At the r2SCAN on HSE06 geometries level, Cr on Zr's site in monoclinic ZrO2 (space group P21/c) (charge -2, spin 2, about C1 symmetry, nucleus: Zr with 7 O at 2.05 to 2.32 Å, 3.52 Å from the atom with the most spin) (remark: not checked against measurements) shows a ⁹¹Zr quadrupole coupling constant C$_{Q}$ of 22.7 MHz.